Calculated properties

[r2SCAN] orthorhombic Ti₂Ni₃Si₄ (110) surface (Cmce), 7.0 Å slab: work function = 4.64 eV
[HSE06] monoclinic Nb₅In₂ (100) surface (C2/m), 9.9 Å slab: work function = 3.69 eV
[r²SCAN+SOC] trigonal Ti₄Nb₃Pt₂ (0001) surface (P3̄m1), 8.4 Å slab: work function = 3.34 eV
[mBEEF] cubic ScRu₂Bi (110) surface (Fm3̄m), 6.8 Å slab: work function = 4.06 eV
[MGGAC] TaVGe (P4/nmm), (100) surface, 8.9 Å film: work function = 4.39 eV
[rVV10] monoclinic HfMoSn₂Se₈ (C2/m), isolated sheet, 1-layer slab (remark: not the ground state): work function = 5.80 eV
[HSE06] orthorhombic SrLa₇ (100) surface (Immm), 7.4 Å slab: work function = 2.78 eV
[HSE06] CrV2MoN4 (P3m1), (11-20) surface, 4.1 Å film: work function = 4.08 eV
[HSE06] Mg₂Co₃Ga, (101̄0)-oriented film, thickness t ≈ 8 Å (ordered-cell indices) (remark: doubtful): work function = 3.52 eV
[PBEsol+SOC] tetragonal FePt₂Ni (100) surface (I4̄m2), 3.7 Å slab: work function = 5.11 eV
[BEEF-vdW] TiNbGe (P-62m), (10-10) surface, 17.8 Å film: work function = 4.32 eV
[LDA] tetragonal Ni₂AgSi (110) surface (P4/mmm), 5.8 Å slab: work function = 4.82 eV
[PBEsol] tetragonal Sr₂MgZn (110) surface (P4/mmm), 5.5 Å slab: work function = 2.68 eV
[r²SCAN+SOC] HfZr2N (Cmc21), (100) surface, 6.4 Å film: work function = 3.13 eV
[vdW-DF2] VFeGa, (110) film, about 10 Å thick, with In for the outermost Ga: work function = 4.59 eV
[optB88-vdW] tetragonal MgPt₂Al (110) surface (P4/mmm), 6.1 Å slab: work function = 4.28 eV
[LDA] tetragonal neptunium diarsenide (NpAs₂) (P4/nmm), (100) surface plane, 5.9 Å slab: work function = 4.01 eV
[r2SCAN] orthorhombic TaW₂Mo (010) surface (Immm), 8.9 Å slab: work function = 4.65 eV
[GAM] monoclinic Pt₂NiCu₃ (110) surface (C2/m), 10.1 Å slab: work function = 4.57 eV
[MS-PBEl] tetragonal Sc₂S (101) surface (P4/nmm), 10.1 Å slab: work function = 3.32 eV
[r2SCAN] BaCu2GaS4 (I-42m), (100) surface, 6.3 Å film: work function = 5.30 eV
[HSE06] CoNi2, (001) film, about 12 Å thick ({111} on the underlying cubic axes) (remark: doubtful): work function = 4.21 eV
[r2SCAN] In3B2PAs4 (Imm2), (010) surface, 7.6 Å film: work function = 4.57 eV
[r²SCAN+D3(BJ)-ATM] monoclinic SrLaO₄ (010) surface (Cm), 6.1 Å slab: work function = 4.37 eV